Computed values

At the r2SCAN on HSE06 geometries level, the point defect Sc_Hf in HfSiO4 (I41/amd) (charge +1, spin 1, about C1 symmetry, nucleus: O with 1 Si at 1.60 Å, 1 Hf at 2.19 Å and 1 Sc at 2.29 Å, 2.73 Å from the atom with the most spin) (remark: a lower, rearranged state exists) shows a ∫(ρ↑ − ρ↓) dV over the atom's Voronoi cell of 0.114 electrons.
At the rev-vdW-DF2 level, an ordered monolayer of the phosphonic acid C11H26NO3P (R-PO(OH)2 → RPO3H* + ½ H2, R = 11-aminoundecyl) on uncoated NiAl(110) substrate (remark: not checked against measurements; a small difference, which magnifies errors) shows an incremental reaction energy per added molecule (3.46 → 4.33 nm⁻², negative if exothermic) of -3.7 eV.
At the DFT-HSE06 level, the C_i-C_Si associate in 4H-SiC (4H polytype, charge +1, spin 1/2, on the quasi-cubic site of Si, about Cs symmetry, nucleus: Si with 4 C at 1.86 to 1.89 Å, 2.6 Å from the atom with the most spin, mean of 2 alike) (remark: the isotropic part lacks core polarization) shows an eigenvalue of A(²⁹Si) closest to zero of -49.9 MHz, a ²⁹Si hyperfine parameter A2 (principal values ordered by magnitude) of -50.5 MHz and a ²⁹Si A-tensor eigenvalue of greatest magnitude of -59.0 MHz.
At the rev-vdW-DF2 level, the reaction Ru(cymene)(chd)* → Ru(chd)* + cymene* on Ru(0001) precovered with 5.7 NH per nm² (1.59 nm² cell, chd: 1,3-cyclohexadiene, cymene: p-cymene) (remark: this method missed its lab check on clean surfaces' barriers; the path may rise further; only an estimate, as no saddle converged) shows a transition-state energy relative to the adsorbed reactant of 1.07 eV.
At the level of a mean-field microkinetic model on r2SCAN+rVV10//rev-vdW-DF2 (worse than guessing on published processes), Rh growth on Rh(100) by thermal ALD with alternating pulses of Rh(C2H4)2(acac) and O2 (doses: 10 Pa for 2 s then 100 Pa for 10 s, with 5 s purges, acac: acetylacetonate) (remark: this model missed its lab check; the model has no sink for the precursor's carbon, so any that stays limits growth; no sign that the precursor is stable; saturation is unsure, as dense layers rebuild the surface) shows a T_max of the ALD window (temperature scan from 50 to 400 °C) of 400 °C.
At the HISS level, an O vacancy near the interface of HfO2/SiO2 on Si(001) (model 2) (1.1 Å into the amorphous HfO2 from interface 3, the second interface of SiO2 with HfO2, at a site bonded to 2 Hf + 1 Si, Fermi level at the VBM of Si, against O2 molecules) (remark: one site in one model; not checked against measurements) shows a formation energy (q = +1) of 6.10 eV and a formation energy (q = 0) of 6.00 eV.
According to r2SCAN + Kubo-Greenwood on PBEsol geometries, random substitution of iridium by molybdenum in Ir (Fm-3m) (defect-to-lattice-site ratio 2.9:100, frozen ions, orientationally averaged) (remark: spin-orbit coupling, which is left out, would probably raise it) has a residual resistivity ρ0 of 5.5 μΩ-cm and a residual resistivity per unit defect concentration of 1.9 μΩ cm per % of sites.
At the DFT-HSE06 level, the W_Hf-Al_Zr associate in ordered Hf0.5Zr0.5O2 (Pc) (polar orthorhombic phase, Hf and Zr in alternate (001) planes, charge 0, spin 1/2, about C1 symmetry, nucleus: Hf with 7 O at 2.06 to 2.30 Å, 3.44 Å from the atom with the most spin) (remark: hardly checked against measurements for such a metal; the isotropic part lacks core polarization) shows a smallest-magnitude principal value of the ¹⁷⁷Hf hyperfine tensor of 15.3 MHz, a hafnium-177 hyperfine interaction tensor eigenvalue with the middle absolute value of 15.9 MHz and a largest-magnitude principal value of the ¹⁷⁷Hf hyperfine tensor of 18.3 MHz.
At the DFT-HSE06 level, the Ti_Si-C_Si associate in β-Si3N4 (minimum-energy configuration at every charge state) (remark: the supercell may bias an open shell's anisotropy; its two charges lie on unlike sites or axes; not checked against measurements) shows an ε(+1/0) − E_VBM at ΔV/V = -1.5% (hydrostatic) of 0.580 eV, an ε(+1/0) − E_VBM at ΔV/V = +1.5% (hydrostatic) of 0.905 eV, an ε(+1/0) − E_VBM at -2% biaxial (001) strain of 0.186 eV, an ε(+1/0) − E_VBM at +2% biaxial (001) strain of 1.378 eV, a CTL (+1/0) from the valence band edge at -1% strain, [100] uniaxial loading, most favourable orientation of 0.738 eV and a CTL (+1/0) from the valence band edge at +1% strain, [100] uniaxial loading, most favourable orientation of 0.857 eV.
At the PBE0-D3(BJ)/SMD//B3LYP-D4 level, the aqueous oxidation of the Si-Ge bond of SiH2(GeH3)-GeH3 (a cluster model of SiGe) by H2O2 (4 further explicit waters, etchant at 1 mol/L, an alternative to the lowest path found, multistep oxidation) (remark: this method missed its lab check; ωB97M-V's barriers for Ge and SiGe are far above those from measured etch rates) shows an overall free-energy barrier ΔG‡ (25 °C, largest climb from the reactants or any earlier minimum) of 117.8 kJ/mol.
At the r2SCAN+rVV10 level, a cluster of 6 Rh atoms on the bare RuAl(110) surface (lowest-energy geometry found, no chemical reaction with the support) (remark: this method missed its lab check; a larger cell may hold a lower, longer shape; the program warned about an electronic state; the slab's magnetism may be an artefact) shows an energy gain per atom on clustering of isolated adatoms (positive if clustering is favorable) of 0.36 eV and a dissociation energy for loss of one atom as an isolated adatom of 0.78 eV.
According to ωB97M-V//ωB97X-D3(BJ), gaseous Co(EtCp)F (name: (ethylcyclopentadienyl)fluorocobalt) (remark: a ground state's spin is unsure; spin-contaminated) has an E(cation//cation) − E(cation//neutral) of -0.24 eV.
According to r2SCAN+rVV10, the band of the O-H stretch of hydrogen-bonded OH bonded to Ga and Hf (one mode per cell) at the reacting site after the step O-H* + GaEt3 → O-GaEt2* + C2H6 on hydroxylated monoclinic HfO2(-111), with 2.3 terminal OH and 2.3 bridging OH per nm² (1.3 nm² cell) (remark: not checked against measurements; the product may have lower forms) has an integrated IR absorption intensity per cell, polarised along the surface normal of 0.0 km/mol.
According to r2SCAN ΔSCF on r2SCAN+rVV10 geometries, an O atom (in C2H3O2; bonded to C; accepting an H bond from O) of the adsorbed product of the step OH* + AcOH → OAc* + H2O on hydroxylated rutile-phase SnO2(110) with 4.7 on-top OH and 4.7 bridging OH per square nanometre (coverage 0.78 × 10¹⁴ cm⁻²) (remark: not checked against measurements; the product may have lower forms) has an O 1s BE shift (reference: O attached to C in AcOH vapor) of -1.13 eV, an O 1s CLS in the initial-state approximation, relative to O bonded to C in isolated AcOH molecules of 0.49 eV and an O 1s BE shift due to final-state effects, referenced to O bound to C in AcOH vapor of -1.62 eV.
At the DFT-r2SCAN level, an O atom (bonded to 3 Ga; 3.35 Å from the defect) at an O vacancy (charge +2; the missing O was bonded to 2 Ga and 1 Zn; nearest metals Zn at 2.4 Å, Ga at 2.5 Å, Ga at 2.8 Å, Ga at 2.9 Å and Zn at 3.3 Å) in amorphous Ga-Zn oxide (Ga:Zn = 2:1) (remark: not checked against measurements; a learned potential made the glass; without the cell's charged background, about 0.2 eV higher per unit of positive charge; with the core hole its sign may differ) shows an initial-state chemical shift of the O 1s binding energy from its mean in the defect-free film of 0.05 eV and an initial-state O 1s core-level binding energy shift relative to the same atom in the defect-free structure of 0.10 eV.
According to HSE06 on r2SCAN+rVV10 geometries, a parallel bilayer of Sb2Te3 in AbCaB AbCaB stacking (sites labeled bottom to top, uppercase for anions and lowercase for cations) (remark: not checked against measurements) has a calculated VBM–CBM gap of 0.8 eV.
According to DFT-r2SCAN, an O atom (bonded to 1 In, 1 Ga and 1 Zn at 1.87 to 2.06 Å) in In-Ga-Zn oxide (amorphous, 2:1:3 metal atomic ratio) (quenched structure 4, no defects) (remark: such values missed their lab check; a learned potential made the glass) has a ¹⁷O quadrupolar coupling constant C_Q of 6.15 MHz and a quadrupolar asymmetry of 0.37.
According to harmonic transition-state theory on RPBE//rev-vdW-DF2, the reaction Mo((CH3)3CNH2)((CH3)3CN)(NH)* → Mo((CH3)3CN)(NH)* + (CH3)3CNH2* on Mo/N-terminated β-Mo2N(001) (remark: the program warned about an electronic state) has a log10 of the reverse rate constant in s⁻¹ at 300 °C, per site at unit coverages of 5.7.
At the DFT-r2SCAN level, the Sb recoil in GaSb (F-43m) (144-atom simulation box at 0 K, individual trajectory at recoil energy 17.2 eV, 4 bonded Ga neighbours, impulse along [-0.08 -1 -0.75] at 33° to the direction towards one of them, Sb atom 4.3 Å forward along the recoil axis and 0.7 Å off it) (remark: not checked against measurements) shows an excess potential energy ΔE_pot over the pristine lattice at the trajectory's highest-energy snapshot of 13.60 eV.
At the r2SCAN with HSE06 band edges level, the point defect Zr_Al in ordered In0.25Al0.75As (P-43m) (alloy with an ordered atomic arrangement) (remark: a further charge may be stable; this method missed its lab check) shows a highest stable charge state of 1 e and a minimum stable charge q_min of 0.00 e.
According to PBEsol with spin-orbit coupling, an α-In2Se3-type monolayer of GaInS3 (S-Ga-S-In-S from the bottom) (relaxed from a polar start, fourfold metal below and sixfold above) (remark: not checked against measurements) has a Γ-point valence band edge referenced to the upper vacuum level of -6.808 eV and a CBM at Γ vs. vacuum (top surface) of -5.911 eV.
According to r2SCAN-D4/SMD//B3LYP-D4 with no outer waters, the aqueous conversion of [Sn(NH2OH)(H2O)4]²⁺ (roughly square pyramidal, singlet, ligand bound by 1 O on N, protonated at amine N) to [Sn(NH2OH)(H2O)3]²⁺ (seesaw, singlet, ligand bound by 1 O on N, protonated at amine N) (balanced by liquid water; ligand, in any protonation state: hydroxylamine) (remark: not checked against measurements) has a standard Gibbs energy difference (products − reactants) at 25 °C of 1.2 kJ/mol.
At the r2SCAN ΔSCF on r2SCAN+rVV10 geometries level, an O atom (in a molecule with no bond to the surface; bonded to H and S; donating an H bond to O) of intact adsorbed MeSO3H on Si(100)(2×1) with 0.5 ML OH and 0.5 ML H paired on each dimer, with OH confined to one side of the row (coverage 0.85 × 10¹⁴ cm⁻²) (remark: not checked against measurements; the surface is metastable, as it has a lower form; at best metastable, as a reacted form is lower) shows a core-level O 1s binding-energy shift (relative to O bonded to H and S in gaseous MeSO3H) of -2.12 eV, an initial-state part of the O 1s shift (relative to O bonded to H and S in gaseous MeSO3H) of -0.50 eV and a final-state (screening) part of the O 1s shift (relative to O bonded to H and S in gaseous MeSO3H) of -1.62 eV.
At the DFT-r2SCAN level, GeTe (R3m) (polar rhombohedral, tensile loading along [2-1-13] with the other five stress components relaxed) (remark: not checked against measurements; the functionals may not fail in the same way) shows an engineering strain at the peak of the tensile stress–strain curve of 11.2 %.
At the BEEF-vdW on rev-vdW-DF2 geometries level, an ordered monolayer of the amine C8H19N (R-NH2 → RNH2*, R = octyl) on bare Nb(110) substrate (molecules packed at 3.72 per nm², 2 to a cell) (remark: not checked against measurements) shows a reaction energy per molecule relative to the uncoated surface and gas-phase molecules (negative = favorable) of -1.16 eV and a substrate workfunction (WF) before SAM deposition of 4.67 eV.
At the DFT-HSE06 level, a Ga vacancy near the interface of SiO2 on the polar faces of GaN (3.3 Å into the GaN from interface 1, the Ga face, (0001), of GaN against SiO2, at a site bonded to 4 N) (remark: one site in one model; the defect moves or rebonds away from this site; this method missed its lab check) shows a defect level (+2/0) above EV of a-SiO2 of 1.85 eV and an EC − Et (+2/0, a-SiO2) of 5.63 eV.
According to transition-state theory with Eckart tunneling on PW6B95-D3(BJ)//ωB97X-D3(BJ), the exchange reaction HfHI3(g) + SiH4(g) → HfH2I2(g) + SiH3I(g) (remark: not checked against measurements) has a log10(k∞/cm³ molecule⁻¹ s⁻¹) at 100 °C of -25.9, a log10(k∞/cm³ molecule⁻¹ s⁻¹) at 200 °C of -22.5, a log10(k∞/cm³ molecule⁻¹ s⁻¹) at 300 °C of -20.8 and a log10(k∞/cm³ molecule⁻¹ s⁻¹) at 400 °C of -19.7.
According to optB88-vdW on rev-vdW-DF2 geometries, an ordered monolayer of the alkyne C20H38 (R-C≡CH → RCC* + ½ H2, R = octadecyl) on bare Co(0001) substrate (molecules packed at 5.44 per nm², 2 to a cell) (remark: not checked against measurements; uncertain by about 0.2 μB) has a change in slab spin moment due to the molecular overlayer (ferromagnetic state) of -1.8 μB per molecule.
According to DFT-PBEsol, the band of the Si-O stretch of OH bonded to Si (mixed with the bend of OH bonded to Si; motion of the slab's own bonds; 9 modes per cell) at the reacting site before the step O-H* + Hf(OiPr)4 → O-Hf(OiPr)3* + iPrOH on hydroxylated (101) face of α-cristobalite SiO2 with 4.9 OH nm⁻² present as single silanols (1.6 nm² surface cell) (remark: such values missed their lab check in r2SCAN+rVV10) has a mean harmonic wavenumber weighted by IR intensity of 911 1/cm.
At the r2SCAN+rVV10 level, perovskite CaTiO3 with 2 Bi for Ca and 2 Sc for Ti in 8 formula units (one quasi-random cell, stress-free, space group P1, pseudocubic axes a ≤ b ≤ c) (remark: not checked against measurements; the perovskite cell's tilts and polarity may come from its cation order) shows an average bond angle at the anions bridging octahedra of 152.4 deg and a largest departure of a unit-cell angle from 90° of 1.0 deg.
At the r2SCAN+rVV10//rev-vdW-DF2 level, the reaction Rh(CH2CHCH2)(CO)2* → Rh(CO)2* + CH2CHCH2* on Si-terminated MnP-type RhSi(011) (axes b < a < c) precovered with 7.6 I per nm² (supercell area of 1.58 nm²) (remark: the same calculation in rev-vdW-DF2 missed its lab check on clean surfaces' barriers; the surface itself rearranges; the layer rearranges into a higher form than its reference, and a lower one may exist; only an estimate, as no saddle converged; it binds differently on the clean surface) shows a change in transition-state energy from the clean surface, with both energies relative to the gas of 5.02 eV.
At the RPBE//r2SCAN+rVV10 level, the etch reaction CrF3(s) + 2 HCl(g) → CrFCl2(g) + 2 HF(g) of bulk crystalline CrF3 (R-3c) (remark: only r2SCAN+rVV10 has a lab check's verdict) shows an overall reaction energy per atom removed of 1.40 eV.